Computed values

O dangling bond with three Hf back bonds close to the interface of amorphous HfO$_{2}$ on monolayer WS$_{2}$, 1.8 Å into the amorphous HfO2 from interface 1, total charge 0, reaction: O-H + H′2 → O-H′ + HH′ | HSE06+D3(BJ) (remark: one path at one site in one model; an end point may not be fully relaxed; not checked against measurements) | final-state energy relative to the isolated neutral passivated site and gas-phase H$_{2}$ -0.07 eV